Calculated properties

[r2SCAN+rVV10] bare Cu(111) surface, HfCl4 adsorbed on a full inhibitor layer of HCOOH (bound by HCOOH → CHO2* + ½ H2; 6.7 per nm²), simulation cell cross-section 1.48 nm² (remark: the inhibitors move aside, over an unknown barrier): minimum interatomic distance between Cl of the adsorbed molecule and Cu of the substrate surface = 2.34 angstrom, minimum interatomic distance between Hf of the adsorbed molecule and O of the inhibitor layer = 2.12 angstrom, z(Hf, precursor) − z(top heavy atom, undisturbed layer) = 1.7 angstrom, sum of the Bader net atomic charges over the adsorbed molecule = 0.01 e